Simulation summary

| formula | symmetry | case | theory | remark | ²⁷Al isotropic hyperfine coupling constant [MHz] | axial part b of the aluminum-27 hyperfine interaction (A∥ = A_iso + 2b) [MHz] |
|---|---|---|---|---|---|---|
| wurtzite aluminum nitride | P63mc | ruthenium-for-aluminum substitution, charge -1, spin 1, about C3v symmetry, nucleus: Al with 4 N at 1.85 to 1.92 Å, 2.92 Å from the atom with the most spin, mean of 3 alike | HSE06 hybrid DFT | the ground state is unsure; the isotropic part lacks core polarization | -0.94 | 0.75 |